Computed values

rev-vdW-DF2 gives CH₃O adsorbed on Mo(321) with an I precoverage of 6.3 nm⁻² (slab area 1.11 × 10⁻¹⁴ cm² per cell) a shortest O–Mo bond length between adsorbate and surface of 2.05 Å, an intra-adsorbate C–H bond length of 1.10 Å and an intra-adsorbate C–O bond length of 1.43 Å. r2SCAN + harmonic transition-state theory gives near-interface O vacancy in HfO₂/GaN(0001) (3.0 Å into the amorphous HfO2 from interface 1, the Ga face, (0001), of GaN against HfO2, total charge +1, reaction: H in the O vacancy → the vacancy + H on a nearby anion) (remark: one path at one site in one model; only H's modes are counted, with one too many at the saddle; no tunnelling; not checked against measurements) a k_H/k_D for the forward reaction at 125 °C of 0.8 and a k_H/k_D for the forward reaction at 400 °C of 0.9. r2SCAN meta-GGA predicts that Cu substituting for Ru at the Σ5 (210)[001] symmetric tilt grain boundary in CsCl-type RuAl (one solute atom per 1.19 nm²) (remark: not checked against measurements; the host has moments that may be an artifact) has a Rice-Wang strengthening energy per solute atom (positive = strengthening, negative = embrittling), solute left at its as-cleaved site of -0.23 eV, a change in the Griffith work of interfacial separation due to the solute (solute left at the site where cleavage finds it) of -0.03 J/m^2 and a surface segregation energy from a substitutional site in bulk RuAl, solute left at its as-cleaved site (negative if bound) of -0.18 eV. harmonic transition-state theory on rev-vdW-DF2 gives the reaction Al(CH3CH(CH2)CH3)3* → Al(CH3CH(CH2)CH3)2* + CH3CH(CH2)CH3* on Al/Sc-terminated Al3Sc(111) precovered with 3.4 N(CH3)2 per nm² (2.03 nm² cell) (remark: this method missed its lab check on clean surfaces' barriers; the layer rearranges into a higher form than its reference, and a lower one may exist; the barrier may be far too high, as the top wasn't joined to the reactant; getting through the layer probably has a higher barrier; no saddle, as the path falls straight to the products; may be too fast, as any rise to the separated fragments isn't counted) a lg(k_fwd/s⁻¹) at 200 °C of 5.3, a lg(k_fwd/s⁻¹) at 300 °C of 6.1, a lg(k_fwd/s⁻¹) at 400 °C of 6.7 and a base-10 logarithm of the reaction probability per incident gas molecule at 300 °C, if not blocked by the layer of -8.6. rev-vdW-DF2 + harmonic transition-state theory predicts that O diffusing outward at the Si/Ti-terminated (131) surface of TiSi₂ in the C54 structure (cell axes ordered a < b < c, 1.4 O/nm², subsurface (0–2.15 Å) → surface, most stable sites) (remark: not checked against measurements; run without spin, though it may be magnetic) has a lg(k/s⁻¹) at 200 °C of 11.5, a lg(k/s⁻¹) at 300 °C of 11.7 and a lg(k/s⁻¹) at 400 °C of 11.9. r2SCAN with half a core hole predicts that an O atom (neighbours Ga at 1.88 Å (which has 5 O), Ga at 1.96 Å (5 O), In at 2.19 Å (6 O), In at 2.33 Å (6 O)) in amorphous indium gallium oxide with an atomic In:Ga ratio of 1:5 (pristine structure from quench run 4, 1 eV line broadening, absolute energy scale set by the measured peak of ZnO) (remark: not checked against measurements; a learned potential made the glass) has an O K-edge absorption cross section at the 1st of 4 peaks of 1.39 Mb, an O K-edge XAS intensity at the top of peak 2 of 4 (as a cross section) of 0.76 Mb, a photoabsorption cross-section σ at the 3rd of 4 O K-edge peaks of 0.85 Mb and a σ_abs at the 4th of 4 O K-edge maxima of 0.87 Mb. HSE06 on r2SCAN geometries gives an O atom (bonded to 2 In, 1 Ga and 1 Zn at 1.93 to 2.34 Å) in amorphous 3:1:1 indium-gallium-zinc oxide (quenched sample no. 7, free of defects) (remark: such values missed their lab check; a learned potential made the glass) an electric quadrupole coupling constant C_Q of the O-17 nucleus of 2.48 MHz. HSE06 ΔSCF on r2SCAN+rVV10 geometries gives an N atom (bonded to H and 2 C, and to Hf of the surface) of intact adsorbed HNEtMe on a-HfO₂ (6.7 OH/nm²) (coverage = 0.84/nm2) (remark: not checked against measurements; one small patch, and a learned potential made the glass) a core-level N 1s binding-energy shift (relative to N bonded to H and 2 C in gaseous HNEtMe) of -0.07 eV. r2SCAN meta-GGA predicts that a Ga atom (bonded to 5 O; to 4 O without the defect; 3.88 Å from the defect) at an O vacancy with one H 3.9 Å away (charge -1; as H on metal; the missing O was bonded to 1 In, 2 Ga and 1 Zn; the metals nearest to the vacant site are Zn at 1.5 Å, Ga at 1.8 Å, Ga at 2.1 Å, Zn at 2.6 Å and In at 3.6 Å) in amorphous In-Ga-Zn oxide (In:Ga:Zn = 2:3:1) (remark: such values missed their lab check; a learned potential made the glass; metals trap two of the electrons, and in HSE06 such forms are almost never as stable as charge +1) has a ⁷¹Ga QCC (C_Q) of -12.0 MHz and an asymmetry parameter of the nuclear quadrupole interaction of 0.52. PBEsol on HSE06 geometries predicts that a defect pair of a Zn-for-Ga substitution and a N-for-O substitution in β-gallium oxide in C2/m (charge +2, spin 1, on the Ga site with 4 O at a mean 1.84 Å and the O site with 3 Ga at a mean 1.91 Å, about C1 symmetry, nucleus: Ga with 5 O at 1.89 to 2.05 Å, 3.05 Å from the atom with the most spin) (remark: the ground state is unsure) has a C_Q(⁶⁹Ga) of 26.6 MHz and a spin-up minus spin-down electron count in the atom's Voronoi cell of 0.011 electrons. PBEsol ΔSCF on r2SCAN+rVV10 geometries predicts that an O atom (bonded to Ru, and to Ga and In of the surface) of intact adsorbed RuO4 on bare In0.5Ga0.5As(110) (coverage 0.69 per nm²) (remark: its lab check passed, but had no case like this; the alloy is an ordered stand-in; a bond of the surface opens; less sure, as electrons probably drifted into a level that the hole pulls down) has an O 1s binding energy (referenced to the vacuum level of the adsorbate-free surface, calibrated to one measured line) of 535.33 eV. harmonic transition-state theory on RPBE//rev-vdW-DF2 gives the reaction vtms* → Si(CH3)2(CHCH2)* + CH3* on Al/Cu-terminated η2-CuAl(001) (axes b < c < a) (vtms: vinyltrimethylsilane, SiC5H12) a lg(k_fwd/s⁻¹) at 200 °C of -5.9, a lg(k_fwd/s⁻¹) at 300 °C of -2.7, a lg(k_fwd/s⁻¹) at 400 °C of -0.4, a 300 °C reverse rate constant per site at unit coverages, log10(k/s⁻¹) of -3.1 and a log10 of the reaction probability per incident gas molecule at 300 °C of -15.2.